First-principles data

DFT-r2SCAN gives a (110) slab of Ag₆ZnSn₂ (Immm) (5.7 Å thick film) a γ_surf of 0.46 J/m2.
DFT-r2SCAN predicts that substitutional Li on the Cu site in Ca₄Cu (Pm3̄m) (substituted fraction x = 1/8) has a unit cell dimension a of 5.732 Å, an average bond length at the dopant site (6 nearest neighbors) of 2.973 Å and a change in average atomic volume of 1.569 %.